DFT results

Task: estimate the HSE06 result for ordered BaCaZnAs0.5P0.5Bi [Cm].
Answer: shortest bond length from Bi to its first coordination sphere 2.780 Å and maximum first-shell bond length around bismuth 2.783 Å